Simulation summary

BaLaMnNbO6 (space group P1, triclinic) / AM05 (remark: not the ground state) / calculated widest gap near the Fermi level 0.811 eV / calculated gap between filled and empty levels 0.811 eV
Sc4PdCu2Ga (space group R-3m, rhombohedral), (10-10) surface, 4.0 Å film / DFT-r2SCAN / density of states within about 0.2 eV of the Fermi level 1.018 states/eV per atom
MgAg2Cu (space group I-4m2, tetragonal), (100) surface, 7.9 Å film / DFT-HSE06 (remark: doubtful: it includes the strain energy of another functional's geometry) / surface energy 1.0 J/m²
Pt5Ag3 (space group Cmmm, orthorhombic), neutral Pt monovacancy (site 3 of 3), 32-atom cell / HSEsol / density of states within about 0.4 eV of the Fermi level 0.561 states/eV per atom